Calculated properties

| Formula | Symmetry | System | Method | Remark | Smallest first-neighbour distance of gallium [Å] | Distance from gallium to the furthest atom in its first coordination sphere [Å] |
|---|---|---|---|---|---|---|
| GaAl₂ | P3̄m1 | +2.4% biaxial strain in (0001), no Poisson relaxation | PBEsol | doubtful | 2.906 | 2.933 |